Computed values

formula; space group; system; method; remark; result
BeCd4S2Se3; R3m; -; DSH+SOC; -; calculated minimum direct band gap 1.940 eV
HgPb4S5; I4, No. 79; -; optB86b-vdW; doubtful: it includes the strain energy of another functional's geometry; formation enthalpy -0.5 eV/atom
InN2Sc; P-4m2, No. 115; -; SCAN+rVV10; -; volume per atom 15 A^3/atom
As2B2In3P3; Imm2, No. 44; -; GGA-PBEsol; without LO-TO splitting; ω_max(Γ) 569 1/cm
Ba2BrH3; P-3m1, No. 164; lattice fixed to that of Ba2H3I; DFT-LDA; without LO-TO splitting; ω_max(Γ) 888 1/cm
CdGeAsP; I212121; -; r2SCAN meta-GGA; -; formation enthalpy -0.2 eV/atom
MgO3Zn2; I-4m2, No. 119; at 15 GPa; GGA-PBEsol; without LO-TO splitting; ω_max(Γ) 635 1/cm
Ga2O6Sr3; I4/mmm, No. 139; -; DD-r²SCANH; -; calculated band gap 4.0 eV
F6GaNb; P312, No. 149; biaxial ε∥ = +1.6%, (0001) plane; r2SCAN meta-GGA; "doubtful: it relaxed to a cell whose proportions differ from the given one's by over 8%; without LO-TO splitting"; ω_max(Γ) 660 1/cm
Fe3LiNa2O6; C2/m, No. 12; -; GGA-PBEsol; doubtful; volume per atom 9 A^3/atom
BrILu2S2; Pmm2, No. 25; -; HSE06+D3; without LO-TO splitting; ω_max(Γ) 326 1/cm
Ca3Se8Sr; P2, No. 3; -; AM05; -; SrSe2–CaSe2 mixing energy (C2/c endmembers as reference) 3.360 meV per atom